ZrVMo2 (space group P2/m) by PBEsol → ⟨d⟩ from the Zr site to its 14 NNs 2.948 angstrom
monoclinic ZrNb3 (space group P2/m, No. 10) by PBEsol → ⟨d⟩ from the Zr site to its 14 NNs 3.083 angstrom